Simulation summary

With PBEsol, we obtain for RuNiCo2Si8 (P4/mmm, #123) (remark: doubtful: it includes the strain energy of another functional's geometry) a formation energy referenced to the Pm-3m phases of Ni3RuSi8 and Co3RuSi8 of -6.982 meV atom⁻¹.
With PBEsol, we obtain for RuNi2CoSi8 (P4/mmm, #123) (remark: doubtful: it includes the strain energy of another functional's geometry) a formation energy referenced to the Pm-3m phases of Ni3RuSi8 and Co3RuSi8 of -8.083 meV atom⁻¹.